Compound, Space group, Method, Result
La2IBr5, Pm, r²SCAN+rVV10 shifted to the HSE06 gap, "n (λ = 589 nm, E at 3° to a) 2.11; refractive index at 589 nm for light polarized nearly perpendicular to the ab plane 2.14; refractive index at 589 nm for light polarized along b 2.17"
strontium yttrium tantalate, "C2/m, No. 12", r²SCAN shifted to the HSE06 gap, "refractive index at 589 nm for light polarized along b 1.98; n (λ = 589 nm, E at 18° to a) 1.99; 589 nm refractive index for polarization 17° off the c-axis 2.00"